First-principles data

tetragonal HfTaCN in P4/mmm by r2SCAN meta-GGA -> shear modulus 197 GPa, Young's modulus 486 GPa
rhombohedral Y2MnAl3 in R-3m by r2SCAN meta-GGA -> shear modulus 61 GPa, Young's modulus 146 GPa
Pr2O2Te in I4/mmm by r2SCAN meta-GGA -> shear modulus 37 GPa, Young's modulus 96 GPa
monoclinic Ni4Pt5 in C2/m by r2SCAN+rVV10 -> shear modulus 86 GPa, Young's modulus 231 GPa
monoclinic KYP2O7 in P2_1/m by r2SCAN meta-GGA -> shear modulus 30 GPa, Young's modulus 79 GPa
hexagonal Hf2ZnAl3 in P6_3/mmc by r2SCAN meta-GGA -> shear modulus 100 GPa, Young's modulus 237 GPa
LaSc2O4 in Cmcm by r2SCAN meta-GGA -> shear modulus 88 GPa, Young's modulus 225 GPa
cubic PaGe3 in Pm-3m by r2SCAN+rVV10 -> shear modulus 64 GPa, Young's modulus 162 GPa
LiMg5In4 in P-1 by r2SCAN meta-GGA -> shear modulus 19 GPa, Young's modulus 51 GPa
trigonal HfFe3 in P3m1 by r2SCAN meta-GGA -> shear modulus 90 GPa, Young's modulus 226 GPa
La2Al17 in R-3m by r2SCAN meta-GGA -> shear modulus 31 GPa, Young's modulus 83 GPa
monoclinic TaVC in P2_1/m by r2SCAN meta-GGA -> shear modulus 128 GPa, Young's modulus 328 GPa